Computed values

According to r²SCAN, F at a (10-13)[1-210] STGB in hcp Ru (occupying Ru lattice sites, 4.5 solutes per nm²) has a minimum F-Ru internuclear distance of 2.08 Å, a Bader charge qB of the F impurity of -0.69 e and a solute-induced expansion normal to the boundary (relative to the clean boundary) of -0.08 Å.